Calculations on Si-site Sn (SnSi) in Mg1 Rh1 Ru1 Si1 (F-43m) (1-in-8 replacement) with DFT (PBEsol) yield an electronic density of states near the Fermi level (within about 0.4 eV) of 0.400 states/eV per atom.